We ran PBEsol on r2SCAN+rVV10 geometries on an unsupported 4-cation-layer slab model of the brookite TiO<sub>2</sub> (111) surface (indexed on a 9.2 × 5.4 × 5.1 Å cell, with 4 H2O taken up on each face per 74 Å² cell) (remark: not checked against measurements; these methods wrongly put other TiO2 phases below rutile) and found that its 0 K formation energy E<sub>f</sub> relative to bulk rutile (P42/mnm) and H<sub>2</sub>O(g) is -69.5 meV per cation and its energy of the parent bulk crystal relative to bulk rutile (P42/mnm) is -41.9 meV per cation.